HfOS (P213), As substituting for S, 1 in 8 | r2SCAN meta-GGA | total magnetic moment per cell 1 Bohr magnetons | maximum local spin moment 0.263 Bohr magnetons
hexagonal In2GaAlO6 (P-6m2), v_In[0] defect, 30-atom cell | SCAN | total magnetic moment per cell 3 Bohr magnetons | maximum local spin moment 0.322 Bohr magnetons
trigonal In3GaTe2Se2 (P3m1), P_Se defect (next to 3 Ga), 1 in 8 | PBE+D3(BJ) (remark: doubtful) | total magnetic moment per cell 0.135 Bohr magnetons | maximum local spin moment 0.017 Bohr magnetons
tetragonal HfZrTiGeO8 (I-4), Li_i[0] defect, 24-atom cell | WC | total magnetic moment per cell 1 Bohr magnetons | maximum local spin moment 0.349 Bohr magnetons
LuGa2AlO6 (R3), Mg substituting for Al, 1 in 4 | PBE+D3(BJ) | total magnetic moment per cell 1 Bohr magnetons | maximum local spin moment 0.092 Bohr magnetons
rhombohedral VCr2AlO6 (R3), Ga_Al defect, 1 in 4 | DFT (PBE) (remark: not the ground state) | total magnetic moment per cell 32 Bohr magnetons | maximum local spin moment 2.442 Bohr magnetons
Fe2Se3O9 (P63/m), neutral Fe vacancy, 28-atom cell | r2SCAN meta-GGA (remark: not the ground state) | total magnetic moment per cell 12 Bohr magnetons | maximum local spin moment 3.965 Bohr magnetons
GeSSe, neutral Se vacancy in a sheet, under -1% of biaxial strain in its plane, 36-atom cell | HSE06 hybrid DFT (remark: doubtful) | total magnetic moment per cell 0.000 Bohr magnetons
trigonal In3GaSe4 (P3m1), P_Se defect (site 3 of 4), 1 in 16 | PBE+D3(BJ) (remark: doubtful: the moment doesn't fit the electron count, so bands are partly filled on this k-mesh) | total magnetic moment per cell 0.556 Bohr magnetons | maximum local spin moment 0.053 Bohr magnetons
rhombohedral Zn2GaAl3O8 (R-3m), v_Zn[0] defect, 28-atom cell | r²SCAN+rVV10 | total magnetic moment per cell 2 Bohr magnetons | maximum local spin moment 0.426 Bohr magnetons
SnSiO4 (Cmmm), Bi substituting for Sn, under +2% of biaxial strain in the (001) plane ({001} on the underlying tetragonal axes), 1 in 4 | DFT-LDA (remark: doubtful) | total magnetic moment per cell 0.245 Bohr magnetons | maximum local spin moment 0.051 Bohr magnetons
orthorhombic Ge3Si3N8 (Imm2), Al_Si defect (6-fold site), 1 in 6 | DFT (PBE) | total magnetic moment per cell 0.909 Bohr magnetons | maximum local spin moment 0.068 Bohr magnetons